Calculated properties

CsIO3 (Pmn21), (110) surface, 15.0 Å film | DFT-PBEsol | CBM depth below vacuum 2.84 eV
In₂Ga₂P₃As (Cm, no. 8), point defect Si(In) (next to 1 As and 3 P), with 25% silicon | DFT-r2SCAN | calculated largest energy gap near the Fermi level 0.990 eV | calculated HOMO-LUMO gap 0.000 eV
Ni₂CuBi₄ (P2₁/m, no. 11), point defect Au(Cu), sublattice concentration 1/4 | DFT-PBEsol | near-Fermi-level density of states (DOS, window half-width ≈ 0.4 eV) 0.403 states/eV per atom
ScAgCuIn(110) surface (F4̄3m, no. 216), 6.9 Å thick | r²SCAN+D3(BJ) | surface energy γ 1.56 J/m²